{"compound": "2H-ZnS", "system": "biaxially strained by -1.2% in the (0001) plane", "method": "MACE-MPA-0 (machine-learned potential)", "strain energy per atom [meV/atom]": 2.740, "mean biaxial stress (tension positive) [GPa]": -1.840}
{"compound": "SnO", "system": "2D sheet, under an in-plane biaxial strain of +1%", "method": "DFT-PBE", "strain energy per atom [meV/atom]": 0.647, "average in-plane stress σ2D (+ tensile, − compressive) [N/m]": 0.321}
{"compound": "NiFeMn", "space_group": "I4mm", "system": "+1.5% biaxial strain parallel to (001), zero out-of-plane strain", "method": "MEAM (force field)", "strain energy per atom [meV/atom]": 5.434, "mean biaxial stress (tension positive) [GPa]": 4.752}
{"compound": "Sr2NCl", "space_group": "R-3m", "system": "biaxially strained by -3% in the (0001) plane", "method": "LAK", "strain energy per atom [meV/atom]": 17.39, "mean biaxial stress (tension positive) [GPa]": -3.895}
{"compound": "MnPTe3", "system": "2D sheet, under an in-plane biaxial strain of +3%", "method": "DFT (LDA)", "remark": "doubtful", "strain energy per atom [meV/atom]": 15.82}
{"compound": "ordered Hf0.5Ti0.5O2", "space_group": "Pmmm", "system": "biaxially strained by -1% in the (001) plane", "method": "DFT-r2SCAN", "remark": "doubtful", "strain energy per atom [meV/atom]": 4.775}
{"compound": "ordered In0.5Ga0.5Se0.5Te0.5", "space_group": "P-3m1", "system": "biaxially strained by +2% in the (0001) plane", "method": "MACE-MPA-0+D3(BJ) (machine-learned potential)", "strain energy per atom [meV/atom]": 4.431, "mean biaxial stress (tension positive) [GPa]": 1.172}
{"compound": "ordered Ge0.25Si0.75", "space_group": "P3m1", "system": "+3% biaxial strain parallel to (0001), zero out-of-plane strain", "method": "Tersoff (force field)", "strain energy per atom [meV/atom]": 25.02, "mean biaxial stress (tension positive) [GPa]": 6.069}
{"compound": "Co3NiSi8", "space_group": "Pmmm", "system": "+4.5% uniaxial strain along [100]", "method": "GFN1-xTB (tight binding)", "strain energy per atom [meV/atom]": 11.11, "tension-positive uniaxial stress [GPa]": 5.870}
{"compound": "Pd4Se", "space_group": "P-421c", "system": "biaxially strained by -1% in the (001) plane", "method": "PET-OMAD-S (machine-learned potential)", "strain energy per atom [meV/atom]": 1.469, "mean biaxial stress (tension positive) [GPa]": -1.480}
{"compound": "ordered Hg0.5Zn0.5S", "space_group": "P3m1", "system": "+2% axial strain in the [11-20] direction", "method": "DFT-PBE", "strain energy per atom [meV/atom]": 1.428, "tension-positive uniaxial stress [GPa]": 1.053}
{"compound": "Au3Ag2Sn", "space_group": "C2/m", "system": "-2.4% biaxial strain in the (001) plane", "method": "DFT-PBEsol", "remark": "doubtful", "strain energy per atom [meV/atom]": 16.93}